An aluminum-on-gallium antisite (AlGa) in AlGaSe6Zn3 (space group R3, rhombohedral) (optimal growth conditions for forming the defect) was studied in r²SCAN with HSE06 band edges, where its defect formation energy of the +1 charge state for EF at the valence band edge equals -0.12 eV, its defect formation energy of the 0 charge state for EF at the valence band edge equals -0.02 eV, its defect formation energy of the -1 charge state for EF at the valence band edge equals 2.87 eV and its defect formation energy of the -2 charge state for EF at the valence band edge equals 5.51 eV.